First-principles data

1. CKO₅Pu (P6₃/mmc): DFT (r2SCAN) calculated min. direct gap 2.18 eV
2. PaS₃Tl (Pm3̄m), gap: HSE06, wavelength: 589, thickness: 500: r2SCAN+rVV10 with independent particles and HSE06's gap, at 589 nm RI at 589 nm 3.69, birefringence at 589 nm 0.000
3. GeO₆Si₂ (I4̄2m): DFT (r2SCAN) crystallographic density D_x 2.19 g/cm3, energy relative to competing phases 58 meV atom⁻¹, atomisation energy per atom 5.89 eV/atom
4. F₄La₂Te (R3̄m): r2SCAN+U mean atomic volume 18 Å³/atom
5. As₂Mn₃Na₄Se₂ (Cmm2): DFT (r2SCAN) crystallographic density D_x 3.87 g/cm3, energy relative to competing phases 93 meV atom⁻¹, atomisation energy per atom 3.07 eV/atom
6. FeHf(PO4)2 (C2/m): r2SCAN+U net spin moment 0.3 μB/atom
7. Hf₂IrMn (R3̄m): DFT (r2SCAN) net spin moment 0.7 μB/atom
8. GaNiPu (P6̄2m): DFT (r2SCAN) mean atomic volume 18 Å³/atom
9. Nb2NiB2H (P4/mbm): DFT (r2SCAN) bulk modulus B 262 GPa
10. BaPd2H (Fd-3m): DFT (r2SCAN) formation energy -0.5 eV/atom
11. FHfO₃Y (Fd3̄m): r2SCANh mean atomic volume 12 Å³/atom
12. BiHgK (P6₃mc), spin polarisation off: hybrid DFT (HSE06) formation energy -0.4 eV/atom
13. F₈Sc₂Sr (C2/m): DFT (r2SCAN) mean atomic volume 12 Å³/atom
14. F₆FeRu (R3̄): r2SCAN+rVV10 crystallographic density D_x 4.71 g/cm3, atomisation energy per atom 4.36 eV/atom
15. Br₄Fr₄ITl (P4mm): hybrid DFT (HSE06) calculated band gap 3.9 eV
16. Bi₂Pb₂Te₅ (P3̄m1): r2SCAN+rVV10 crystallographic density D_x 7.70 g/cm3, energy relative to competing phases 68 meV atom⁻¹, atomisation energy per atom 2.95 eV/atom, D(E_F) 0.07 per eV per atom [experiment: Bi2Pb2Te5 (Pb2Bi2Se5 type, P-3m1): density 8.1 g/cm³ (film, from lattice parameters, electron diffraction)]